Calculated properties

In2Pb (space group No. 225)
functional: WC+SOC
average vF: 6.101 10⁵ m/s

ScV2 (space group No. 191)
functional: DFT-LDA
mean atomic volume: 15.3 Å³/atom

hexagonal La2O3 (space group P-3m1), +3.6% shear strain between [0001] and [1-100]
functional: HSE
remark: doubtful
hole effective mass (harmonic mean over directions): 1.528 m0

Ba4HfSn2RuO12 (space group No. 166)
functional: HSEsol
calculated energy gap: 2.20 eV

BaSbTe2F (space group P21/c)
functional: r2SCAN+D3(BJ)
ρ: 5.557 g cm⁻³
average distance from each atom to its closest neighbor: 2.739 Å
lattice parameter a: 15.58 Å
unit-cell parameter b: 6.378 Å
length of lattice vector c: 6.418 Å
conventional-cell β: 91.65 °

K4Cu2AsSb (space group Amm2), -2% uniaxial strain along [100]
functional: HSE
calculated direct band gap: 1.970 eV
hole effective mass (harmonic mean over directions): 1.445 m0

V4O9 (space group No. 62), +1.5% uniaxial strain parallel to [010]
functional: HSE
remark: doubtful
calculated energy gap: 0.76 eV

SrLaZn2Si2 (space group No. 164), +2.25% isotropic strain within the (0001) plane
functional: LAK
N(E) within ~0.2 eV of EF: 0.365 states/eV per atom